Simulation summary

With PBEsol, we obtain for a substitutional P impurity at the Al site (P_{Al}) in zinc-blende AlSb (defect charge +1, spin magnetic moment 1 μ_B) (remark: its small supercell probably lowers the symmetry; from a small supercell, whose images affect the defect strongly) a smallest eigenvalue of the on-site force-constant matrix of P of 7.1 eV/Å², an on-site IFC of P (intermediate axis) of 7.2 eV/Å² and an on-site IFC of P (stiffest axis) of 7.3 eV/Å². Calculations on a substitutional P impurity at the O site (P_{O}) in rutile SnO2 (q = +3, P displaced from the lattice site on relaxation, similar to a vacancy–interstitial complex) with HSE06 yield a smallest eigenvalue of the on-site force-constant matrix of P of 21.7 eV/Å², an on-site IFC of P (intermediate axis) of 26.0 eV/Å² and an on-site IFC of P (stiffest axis) of 32.6 eV/Å². With r2SCAN, we obtain for a substitutional P impurity at the O site (P_{O}) in corundum-type Ga2O3 (q = +5, P displaced from the lattice site on relaxation, similar to a vacancy–interstitial complex) a smallest eigenvalue of the on-site force-constant matrix of P of 6.0 eV/Å², an on-site IFC of P (intermediate axis) of 36.3 eV/Å² and an on-site IFC of P (stiffest axis) of 50.5 eV/Å².